Simulation summary

formula  case  method  remark  result
cyclo[CH(SiI3)CHCHCHCH]* → cyclo[CH(SiI2)CHCHCHCH]* + I* on Ni/Si-terminated NiSi(111)  -  r2SCAN+rVV10//rev-vdW-DF2  the same calculation in rev-vdW-DF2 missed its lab check  Ea from the adsorbed reactant 0.42 eV; TS energy vs. gas-phase reactant -1.99 eV
Cl-elimination step SiCl2N(C(CH3)(NCH3))(CH3)(ad) → SiClN(C(CH3)(NCH3))(CH3)(ad) + Cl(ad) on the Ru/Si termination of CsCl-structure RuSi(110)  -  r2SCAN+rVV10//rev-vdW-DF2  the same calculation in rev-vdW-DF2 missed its lab check  Ea from the adsorbed reactant 0.78 eV
the reaction Ti(CH3)2Cp2* → Ti(CH3)2(Cp)* + (Cp)* on Si-terminated C54-TiSi2(111)  -  optB88-vdW//rev-vdW-DF2  the same calculation in rev-vdW-DF2 missed its lab check; a much lower path may exist; DFT didn't follow the whole path  Ea from the adsorbed reactant 1.14 eV; TS energy vs. gas-phase reactant 0.33 eV
reaction H2* → 2 H* on Al/Sc-terminated Al3Sc(111) precovered with 13.8 Al per nm²  1.16 nm² of surface per periodic cell  rev-vdW-DF2  this method missed its lab check on clean surfaces' barriers; only an estimate, as no saddle converged  Ea from the adsorbed reactant 0.70 eV; reverse Ea relative to isolated adsorbed products 0.55 eV; TS energy vs. gas-phase reactant 0.66 eV
splitting of chemisorbed CH2NCH into adsorbed CH2NC and a hydrogen adatom on Si-terminated NiSi2(111)  -  RPBE//rev-vdW-DF2  the surface itself rearranges  Ea from the adsorbed reactant 1.15 eV
reaction Ru(Cp)* → Ru* + (Cp)* on Ru(0001)  -  rev-vdW-DF2  this method missed its lab check; DFT didn't follow the whole path  Ea from the adsorbed reactant 0.87 eV
Ta(CH3)2NCl2* dissociation into Ta(CH3)2Cl2* and N* on the N-terminated ε-TaN(10-11) surface  -  RPBE//rev-vdW-DF2  a lower path, on which other bonds change too, may exist; the barrier may be too low, as DFT didn't follow the whole path  Ea from the adsorbed reactant 1.63 eV
CH3C(C)CH(a) → CH3CC(a) + CH(a), NiAl(110), Al/Ni termination  -  rev-vdW-DF2  this method missed its lab check  Ea from the adsorbed reactant 1.16 eV